Computed values

## cubic YPtSb (yttrium platinum antimonide) in F-43m
r2SCAN meta-GGA results
bulk modulus K: 108 GPa

## trigonal InGaSiSe2 in P3m1, (0001) facet
r2SCAN+rVV10 results
specific surface energy: 0.13 J/m²

## Heusler Ru2TiAl in Fm-3m
r2SCAN, with independent particles results
extinction coefficient κ of the film at a wavelength of 365 nm: 3.61
film n at 365 nm: 4.20

## trigonal CdBe5Se6 (cadmium beryllium selenide) in P31m
HSE06 hybrid DFT results
mean atomic volume: 18.7 Å^3/atom

## tetragonal ordered Mg0.25Hg0.25Cd0.5S in I-42m
perturbation theory (r2SCAN) results
electronic contribution to the dielectric constant as entered in AMSET: 5.5

## KAgAl2Te4 in I41/acd
r2SCAN meta-GGA results
calculated density: 4.23 g/cm3
energy relative to competing phases: 59 meV per atom
cohesive energy of the solid: 3.14 eV per atom

## rhombohedral PbSc3Te6 (lead scandium telluride) in R-3, (0001) facet
r2SCAN meta-GGA results
vacuum work function: 4.86 eV

## monoclinic MoB2O6 in C2
HSE06 hybrid DFT results
ion-clamped dielectric constant: 2.61
min. optical phonon freq. (Γ point): 63 cm-1
ω_max(Γ) with LO–TO splitting: 1523 cm-1